crystal; method; remark; segregation energy from its most stable site in bulk Rh (negative if bound) [eV]
migration of Ta along a Σ3 [1-10](112) symmetric tilt grain boundary in fcc-Rh; RPBE; the same calculation in r2SCAN missed its lab check; -0.09